Simulation summary

According to PBE force theorem, Ca2CoO4 (I4/mmm) (transition: Néel) has a force-theorem Weiss temperature of 716 K and a magnon bandwidth from the magnetic force theorem of 460 meV.
According to r2SCAN, Ti6CdPb (Amm2) has a density of 6.79 g/cm3, an energy of cohesion of 4.06 eV/atom and a DOS at the Fermi level of 0.73 per eV per atom.
According to r2SCAN, CaCrSiO5 (C2/c) has a formation energy from the elements of -2.9 eV/atom.
According to PBE, Cu3AsS4 (I-42m) has a formation energy from the elements of -0.2 eV/atom. Experimentally, Cu3AsS4 (enargite, Pmn21) has a formation enthalpy of -179 kJ/mol (298.15 K).
According to r2SCAN, Mo4SbAs3 (Pm) has a volume of 17 A^3/atom.
According to HSEsol, Ag2CdSI2 (Cmc2_1) has a volume of 31 A^3/atom.
At the HSE06 level, RbAl2NbO6 (P-31m) shows a calculated VBM–CBM gap of 4.7 eV.
According to r2SCAN, α-aluminium arsenate has a calculated smallest direct gap of 5.08 eV.